DFT results

clean Ru(0001), surface Ru atom (bonded to 9 Ru, and to N of the adsorbate; 0.1 Å above the adsorbate-free surface's top heavy atom; one of 2 alike) beside intact adsorbed Zr(NMe2)4, coverage 0.99 per nm²
functional: r2SCAN on r2SCAN+rVV10 geometries
Bader charge of Ru (ground state): -0.01 e
Bader charge of Ru (with the core hole, counting its charge): -0.27 e